Ti vacancy in a stack of monoclinic HfO2(010) between TiN(001) electrodes with 7.5 more O per nm², outermost electrode layer at interface 1, site coordinated by 5 N + 1 O, 9.4×10¹³ cm⁻²
functional: LAK
remark: one site in one model; includes another atom's leaving its site; includes a wider rearrangement of the stack; another form of the defect shifts it differently; only its sign was checked against measurements
shift of the electron barrier (positive if the effective work function rises): -0.12 eV